DFT results

| compound | symmetry | case | theory | result |
|---|---|---|---|---|
| monoclinic ordered Na0.25Li1.75O | Cm | +1% biaxial strain in the (010) plane | SevenNet-l3i5+D3(BJ) (machine-learned potential) | atomic volume 8.8 A^3/atom |
| trigonal ordered Si0.5Sn0.5 | P3m1 | -0.5% biaxial strain in the (0001) plane | GGA-PBE | elastic strain energy 0.602 meV atom⁻¹; average in-plane stress (tensile positive) -0.691 GPa |